{"compound": "rhombohedral In3GaAlP5 (11-20)", "space_group": "R3m", "system": "8.1 Å slab", "method": "DFT-r2SCAN", "surface energy γ [J/m²]": 0.74}
{"compound": "W3Mo2", "space_group": "C2/m", "system": "(100) surface, 19.5 Å film", "method": "DFT (LDA)", "remark": "doubtful: it includes the strain energy of another functional's geometry", "surface energy γ [J/m²]": 3.73}
{"compound": "orthorhombic PdPtS2 (110)", "space_group": "Pmm2", "system": "6.0 Å slab", "method": "PET-OMAD-S (machine-learned potential)", "surface energy γ [J/m²]": 0.73}
{"compound": "orthorhombic BaBr2", "space_group": "Pnma", "system": "(001) surface, 9.9 Å film", "method": "DFT-r2SCAN", "surface energy γ [J/m²]": 0.23}
{"compound": "rhombohedral IrPd (11-20)", "space_group": "R-3m", "system": "6.8 Å slab", "method": "PET-OMat-S (machine-learned potential)", "surface energy γ [J/m²]": 2.07}
{"compound": "InScZnO4", "space_group": "R3m", "system": "(11-20) surface, 8.5 Å film", "method": "MACE-MPA-0 (machine-learned potential)", "surface energy γ [J/m²]": 1.00}
{"compound": "rhombohedral Ca2P (11-20)", "space_group": "R-3m", "system": "18.7 Å slab", "method": "PET-MAD-S 1.6 (machine-learned potential)", "surface energy γ [J/m²]": 0.82}
{"compound": "tetragonal LaSi2TaO8 (100)", "space_group": "I-4m2", "system": "6.9 Å slab", "method": "DFT-PBE", "remark": "doubtful: it includes the strain energy of another functional's geometry", "surface energy γ [J/m²]": 0.38}
{"compound": "orthorhombic Ta2AsP (010)", "space_group": "Imm2", "system": "3.4 Å slab", "method": "DFT-PBE", "surface energy γ [J/m²]": 1.75}
{"compound": "orthorhombic Ru2PSb (100)", "space_group": "Pmn21", "system": "4.7 Å slab", "method": "DFT-r2SCAN", "remark": "doubtful: it includes the strain energy of another functional's geometry", "surface energy γ [J/m²]": 1.36}
{"compound": "trigonal CuInO2 (11-20)", "space_group": "P3m1", "system": "6.9 Å slab", "method": "revPBE", "surface energy γ [J/m²]": 0.51}
{"compound": "C40 TaSi2", "space_group": "P6222", "system": "(0001) surface, 8.8 Å film", "method": "DFT-PBEsol", "remark": "doubtful: it includes the strain energy of another functional's geometry", "surface energy γ [J/m²]": 2.63}
{"compound": "monoclinic Ge2Sc2Se2Te3 (010)", "space_group": "Cm", "system": "11.4 Å slab", "method": "PET-MAD-S 1.6 (machine-learned potential)", "surface energy γ [J/m²]": 0.16}
{"compound": "rhombohedral BiP (11-20)", "space_group": "R3m", "system": "6.1 Å slab", "method": "DFT-PBEsol", "surface energy γ [J/m²]": 0.63}
{"compound": "TiSnS4", "space_group": "Imma", "system": "(110) surface, 5.1 Å film", "method": "DFT-PBEsol", "surface energy γ [J/m²]": 0.37}
{"compound": "orthorhombic Co3Pd (100)", "space_group": "Imm2", "system": "3.9 Å slab", "method": "DFT-PBEsol", "surface energy γ [J/m²]": 2.50}
{"compound": "CoNiSi4", "space_group": "R-3m", "system": "(11-20) surface, 7.6 Å film", "method": "DFT-PBEsol", "remark": "doubtful: it includes the strain energy of another functional's geometry", "surface energy γ [J/m²]": 1.80}
{"compound": "KI", "space_group": "Pm-3m", "system": "(110) surface, 15.4 Å film", "method": "DFT-r2SCAN", "remark": "doubtful: it includes the strain energy of another functional's geometry", "surface energy γ [J/m²]": 0.16, "measured": "KI (Fm-3m): surface energy 0.139 J/m² ((001) face, extrapolated to 0 K, cleavage or contact angle)"}
{"compound": "trigonal Mg6S3Te2Se (10-10)", "space_group": "P31m", "system": "12.8 Å slab", "method": "PBEsol+D3(BJ)", "remark": "doubtful: it includes the strain energy of another functional's geometry", "surface energy γ [J/m²]": 0.55}
{"compound": "tetragonal NiCuAl2 (110)", "space_group": "P4/mmm", "system": "6.2 Å slab", "method": "DFT-PBE", "surface energy γ [J/m²]": 1.28}
{"compound": "V2WGe6", "space_group": "C222", "system": "(001) surface, 19.9 Å film", "method": "PET-OMAD-S (machine-learned potential)", "surface energy γ [J/m²]": 1.39}
{"compound": "orthorhombic NiSi (010)", "space_group": "Pmmn", "system": "11.5 Å slab", "method": "PET-OMat-S (machine-learned potential)", "surface energy γ [J/m²]": 1.65}
{"compound": "hcp Fe (11-20)", "system": "7.3 Å slab", "method": "DFT-PBEsol", "remark": "doubtful", "surface energy γ [J/m²]": 4.18, "measured": "Fe (Im-3m): mean surface energy 1.95 J/m² (in ultra high vacuum or helium)"}
{"compound": "scheelite-type NaO4I", "space_group": "I41/a", "system": "(001) surface, 5.9 Å film", "method": "SCAN", "remark": "doubtful: it includes the strain energy of another functional's geometry", "surface energy γ [J/m²]": 0.27}
{"compound": "HgZnSe2", "space_group": "P3m1", "system": "(11-20) surface, 4.1 Å film", "method": "DFT (LDA)", "remark": "doubtful: it includes the strain energy of another functional's geometry", "surface energy γ [J/m²]": 0.27}
{"compound": "hexagonal Fe2SeTe (11-20)", "space_group": "P-6m2", "system": "6.0 Å slab", "method": "SevenNet-l3i5 (machine-learned potential)", "surface energy γ [J/m²]": 0.84}
{"compound": "zinc-blende BP (110)", "system": "6.4 Å slab", "method": "PBEsol+D3(BJ)", "surface energy γ [J/m²]": 2.64}
{"compound": "rhombohedral Sn2SSe (11-20)", "space_group": "R-3m", "system": "6.2 Å slab", "method": "DFT-r2SCAN", "remark": "doubtful: it includes the strain energy of another functional's geometry", "surface energy γ [J/m²]": 0.49}
{"compound": "trigonal V2Mn (0001)", "space_group": "P-3m1", "system": "13.0 Å slab", "method": "DFT-PBE", "remark": "doubtful", "surface energy γ [J/m²]": 2.80}
{"compound": "monoclinic NaLiS2 (010)", "space_group": "C2/m", "system": "11.4 Å slab", "method": "DFT-PBE", "remark": "doubtful: it includes the strain energy of another functional's geometry", "surface energy γ [J/m²]": 0.38}
{"compound": "LiH", "space_group": "Fm-3m", "system": "(001) surface, 10.1 Å film", "method": "rSCAN", "surface energy γ [J/m²]": 0.36}
{"compound": "ZrSiC2", "space_group": "P3m1", "system": "(11-20) surface, 6.6 Å film", "method": "DFT-PBEsol", "remark": "doubtful: the cells may differ in a second way, such as a distortion that only some of them made, so their differences needn't come from the stated change", "surface energy γ [J/m²]": 1.43}